Calculated properties

| Compound | Space group | Case | Method | Remark | (0/-) CTL above the VBM [eV] | (0/-) CTL below the CBM [eV] |
|---|---|---|---|---|---|---|
| Ga2Pr4O9 | P2_1/c, #14 | Mg at the Ga position, on the 4e position, fractional coordinates 0.15, 0.19, 0.62 | r2SCAN with HSE06 band edges | further charges may be stable; 4f levels left out | 1.23 | 3.92 |